When Ti3VSi4 [Pmmm] is calculated with PET-OMat-S (machine-learned potential), the bulk modulus is 140 GPa.

When ZrV3CN3 [Amm2] is calculated with DFT (LDA) (remark: doubtful: it includes the strain energy of another functional's geometry), the formation energy is -1.26 eV per atom.

Measurements on CeAu2Si2 (I4/mmm) find an ordered moment of 1.29 μB (for Ce, neutron diffraction). We ran PBEsol+SOC on CeAu2Si2 [I4/mmm] and found that its density of states within about 0.2 eV of the Fermi level is 1.716 states/eV per atom, its largest spin moment on one atom is 0.499 μB and its largest orbital moment on one atom, in size is 0.484 μB.

We ran DFT-PBEsol on Mn2FeIn [F-43m] (on the lattice of Mn2FeAl) (remark: doubtful; without LO-TO splitting) and found that its highest zone-center phonon is 325 cm⁻¹.

We ran PET-OMAD-S (machine-learned potential) on Rb4HI3 [Pm-3m] and found that its bulk modulus is 12 GPa.

We ran DFT-PBEsol on ordered W0.5Mo0.5Pt [Pmm2] (remark: without LO-TO splitting) and found that its highest zone-center phonon is 219 cm⁻¹.

We ran DFT (LDA) on HgPb4S5 [R-3m] and found that its calculated band gap is 0.40 eV.

When SrCa2Au [P4mm] is calculated with TM, the density of states within about 0.2 eV of the Fermi level is 0.922 states/eV per atom and the mean Fermi velocity is 3.616 10⁵ m/s.